First-principles data

Calculations on Rb2NaAlP2 (space group Ibam) with hybrid DFT (HSE06) yield a calculated least direct gap of 2.46 eV. Calculations on Rb4K2Xe3Te3 (space group I4/mmm) with DFT (r2SCAN) yield a formation energy of -0.85 eV per atom. Calculations on AlCrF6 (space group Fm-3m) with DFT-PBE yield a bulk modulus of 116 GPa. With DFT (r2SCAN), we obtain for PbGeO3 (space group Pm-3m) a magnetic moment of 0.00 μB per atom.